{"formula": "orthorhombic Mg₃SSe₂(010) surface", "sg": "Immm, #71", "case": "10.7 Å thick film", "xc": "PET-OMAD-S (machine-learned potential)", "surface energy [J/m^2]": 0.4}
{"formula": "monoclinic RbKFe₂Se₄", "sg": "C2, #5", "case": "Ni on the Fe site (Ni_Fe) (site 2 of 2), 1 in every 8 substituted", "xc": "DFT-HSE06", "theoretical maximum bandgap in the neighbourhood of the Fermi energy [eV]": 1.406, "theoretical HOMO-LUMO gap [eV]": 1.406, "total magnetization of the cell [μB]": 2, "highest spin magnetic moment among all atomic sites [μB]": 3.729}
{"formula": "Cd2OS", "sg": "Cmc21", "case": "(110) surface, 3.5 Å film", "xc": "DFT-HSE06", "theoretical lowest direct bandgap [eV]": 2.997}
{"formula": "β-Si3N4", "sg": "P63/m", "case": "Pt substituting for Si, 1 in 18", "measured": "undoped Si3N4 (amorphous): band gap = 5.0 eV (298 K)", "xc": "DFT-HSE06", "theoretical maximum bandgap in the neighbourhood of the Fermi energy [eV]": 2.031, "theoretical HOMO-LUMO gap [eV]": 1.622}